Calculated properties

With r2SCAN+rVV10, we obtain for the B1 SbTb (110) surface (half a layer of SbTb termination above SbTb) an E_surf of 1.1 J m-2.

With DFT-r2SCAN, we obtain for the EuPd2Si2 (103) surface (I4/mmm) (Pd termination above Si) an E_surf of 1.1 J m-2.

With DFT-r2SCAN, we obtain for the B2Ir2Y (111) surface (Fddd) (Y termination above B) an E_surf of 1.7 J m-2.

With DFT-r2SCAN, we obtain for the (001) surface of α-Mg2V2O7 (P21/c) (ending in O (out of MgVO) over half a plane of O, MgV (out of MgVO) and O) an E_surf of 0.8 J m-2.

Calculations on the H6K2O6Pb (0001) surface (R-3) (3 H termination above 3 O) with DFT-r2SCAN yield an E_surf of 0.2 J m-2.

Calculations on the ordered Sr0.5Ca1.5Sn (010) surface (Pmc2_1) (Ca termination above Sn) with DFT-r2SCAN yield an E_surf of 0.7 J m-2.

With DFT-r2SCAN, we obtain for the Ba4BiO6 (11-20) surface (R-3c) (Ba2O2 termination above Ba) an E_surf of 0.6 J m-2.

Calculations on the La5O12Ti2 (11-2) surface (C2/m) (O termination above TiO4, O and 5 La) with DFT-r2SCAN yield an E_surf of 0.6 J m-2.

With r2SCAN+rVV10, we obtain for the AlBa2InSe5 (130) surface (Cmc2_1) (2 Se termination above 2 Se) an E_surf of 0.5 J m-2.

Calculations on the HfMnSb2 (0001) surface (P-3m1) (half a layer of Mn termination above Sb) with DFT-r2SCAN yield an E_surf of 1.0 J m-2.

With DFT-r2SCAN, we obtain for the LaMnNSi (001) surface (P4/nmm) (N termination above La) an E_surf of 1.0 J m-2.

With DFT-r2SCAN, we obtain for the P14Sr3 (010) surface (P2_1/c) (half a layer of SrP2 termination above P) an E_surf of 0.4 J m-2.

Calculations on the delafossite CuO2Rh (01-12) surface (R-3m) (O termination above CuRh) with DFT-r2SCAN yield an E_surf of 1.2 J m-2.

Calculations on the O8Sn3Ti (010) surface (Immm) (2 O termination above TiSn3O4) with DFT-r2SCAN yield an E_surf of 1.3 J m-2.

With DFT-r2SCAN, we obtain for the SZn (10-10) surface (P6_3mc) (Zn7S7 termination above Zn6S6) an E_surf of 1.0 J m-2.

Calculations on the Cr2O8SnTe (112) surface (Cmmm) (4 O termination above Cr2SnTe) with r2SCAN+U yield an E_surf of 1.8 J m-2.

Calculations on the Al3CoMn2 (100) surface (P4/mmm) (half a layer of Mn2Co termination above 3 Al) with DFT-r2SCAN yield an E_surf of 2.1 J m-2.

With DFT-r2SCAN, we obtain for the Ni5Pt (110) surface (C2/m) (half a layer of Ni termination above Ni, Ni and Pt) an E_surf of 2.4 J m-2.

Calculations on the N3ScTi2 (011) surface (Immm) (half a layer of Sc termination above N) with DFT-r2SCAN yield an E_surf of 2.5 J m-2.

Calculations on the Au2Te3Ti (100) surface (C2/m) (Au termination above Te) with r2SCAN+rVV10 yield an E_surf of 0.3 J m-2.

Calculations on the (001) surface of Cs2Na3TlO4 (P21/c) (ending in Na over Na and O) with DFT-r2SCAN yield an E_surf of 0.4 J m-2.

Calculations on the (110) surface of SiO2 (I-42d) (ending in O over Si) with DFT-r2SCAN yield an E_surf of 2.2 J m-2. When SiO2 (amorphous) is measured, the mean surface energy is 0.259 J/m² (296 K, surface enthalpy, dried precipitated silica gel, heat of solution calorimetry).

Calculations on the Cu7Si (110) surface (Fm-3m) (half a layer of Cu termination above Cu3Si) with DFT-r2SCAN yield an E_surf of 1.7 J m-2.

With DFT-r2SCAN, we obtain for the Cu2Na2O11Si4 (001) surface (P-1) (O termination above Cu) an E_surf of 0.7 J m-2.